Ga-Gd co-doped wurtzite AlN with 4.17% Ga and 4.17% Gd on the cation sites, stress-free, one quasi-random Al44Ga2Gd2N48 cell | r²SCAN+rVV10 | stiffened longitudinal acoustic velocity along c 10.18 km s⁻¹
wurtzite-structure ZnS with 33.3% of its cation sites occupied by Ca, stress-free, one quasi-random Zn32Ca16S48 cell | PBEsol (remark: not checked against measurements) | stiffened longitudinal acoustic velocity along c 4.15 km s⁻¹
Sr-Hf co-doped wurtzite AlN with 12.5% Sr and 12.5% Hf on the cation sites, stress-free, one quasi-random Al36Sr6Hf6N48 cell | r²SCAN+rVV10 | stiffened longitudinal acoustic velocity along c 7.73 km s⁻¹
cation-deficient wurtzite Zn0.67Mg0.33O with 4.17% of cation sites vacant to compensate Si on 4.17% of cation sites, stress-free, one quasi-random Zn28Mg16Si2O48 cell | r²SCAN (remark: not checked against measurements) | stiffened longitudinal acoustic velocity along c 6.48 km s⁻¹
wurtzite AlN with Fe on 8.33% of the cation sites, stress-free, one quasi-random Al44Fe4N48 cell | r²SCAN | stiffened longitudinal acoustic velocity along c 10.70 km s⁻¹
Be-Ge co-doped wurtzite GaN with 12.5% Be and 12.5% Ge on the cation sites, stress-free, one quasi-random Ga36Be6Ge6N48 cell | r²SCAN (remark: not checked against measurements) | stiffened longitudinal acoustic velocity along c 8.20 km s⁻¹
wurtzite ZnO with Y on 12.5% of the cation sites and compensating vacancies on 6.25% of the cation sites, stress-free, one quasi-random Zn39Y6O48 cell | HSE06 (remark: not checked against measurements) | stiffened longitudinal acoustic velocity along c 6.07 km s⁻¹